{"compound": "Al2O3/In0.5Ga0.5As(110)", "system": "Ga atom (bonded to 3 As at 2.40 to 2.42 Å; 2.6 Å from the defect's centre; 1.4 Å into the In0.5Ga0.5As from the interface) at an As dangling bond (backed by two Ga and one In) with added F (charge 0; 0.9 Å into the In0.5Ga0.5As from the interface) in a stack", "method": "HSE06", "remark": "one small model of the interface; the alloy is an ordered stand-in", "ground-state Ga partial charge from intrinsic atomic orbitals [e]": 0.26}
{"compound": "all-amorphous Al2O3-on-In3GaZn2O8 stack", "system": "Ga atom (bonded to 4 O at 1.86 to 1.89 Å; 2.9 Å from the defect's centre; 1.2 Å into the amorphous In3GaZn2O8 from the interface) at an O vacancy (charge +2; 1.1 Å into the amorphous In3GaZn2O8 from the interface) in a stack", "method": "HSE06", "remark": "one small model of the interface; includes a wider rearrangement of the stack", "ground-state Ga partial charge from intrinsic atomic orbitals [e]": 1.14}